Computed values

When the point defect Mn_{Nb} in cubic perovskite BaNbO3 (Pm-3m, No. 221) (12.5% Mn) is calculated with r²SCAN, the density of states within about 0.4 eV of the Fermi energy is 0.237 states/eV per atom, the near-EF spin polarization is -21.68 % and the maximum local spin moment is 4.259 μB. We ran r²SCAN on the (11-20) surface of Ru2Co (P-6m2) (6.6 Å film) and found that its density of states within about 0.2 eV of the Fermi energy is 1.038 states/eV per atom, its near-EF spin polarization is 1.86 % and its maximum local spin moment is 2.133 μB. We ran rev-vdW-DF2 on a sheet of CdCl2 (R-3m, No. 166) (2 layers) and found that its electron effective mass is 0.40 mₑ. We ran HISS on Mg3Zn4Se7 (R3m, No. 160) and found that its calculated largest gap near EF is 3.040 eV and its calculated ε(lowest unoccupied) − ε(highest occupied) is 3.040 eV.